DFT results

With DFT (PBEsol), we obtain for In2ZnZrN4 (indium zinc zirconium nitride) [Pm] a lowest Γ-point phonon frequency excluding acoustic modes (imaginary reported as negative) of 85.37 1/cm.